First-principles data

MnP-type PdGe(0 1 0) surface, thickness t = 7.0 Å; r2SCAN; surface energy 1.22 J/m²
Mo2S3Se (P21/m), sheet, 2 layers; r²SCAN+rVV10; hole mass (harmonic mean over directions) 0.955 m_e
Nb2Cr2CN (P4mm), W substituting for Nb (next to 4 C and 1 N), 1 in 8; PBEsol; density of states within about 0.4 eV of the Fermi level 0.442 states/eV per atom
TaWMo(0 1 0) surface (Fmm2, No. 42), thickness t = 11.5 Å; EAM (force field); surface energy 2.25 J/m²
In2Al2P3As (Cm), neutral In vacancy (site 2 of 2), under +0.5% of biaxial strain in the (001) plane (on the ordered crystal's own axes), 48-atom cell, from the pure elements; PBEsol; formation energy 4.27 eV
ZnGa₂S₄ (R3̄m, No. 166), 2D form, 2-layer; PBE+D3(BJ); electron affinity 4.14 eV
LiCdPO₄ (C2, No. 5), mercury on the cadmium site, +1.6% biaxial strain in the (110) plane, 1/5 doping; PBE; lattice constant a 7.029 Å; lattice constant b 7.728 Å; lattice constant c 5.043 Å; mean distance from the doped site to its 4 nearest neighbours 2.296 Å; change in volume per atom 0.377 %
YScAlN3 (C2/m); PBE; volume 11.6 Å³ per atom